{"compound": "Zn7MgSe8", "space_group": "F-43m, No. 216", "system": "Li(i), alloy with an ordered atomic arrangement", "method": "DFT-HSE06", "shortest Li–Se separation, defect charge +1 [angstrom]": 2.41}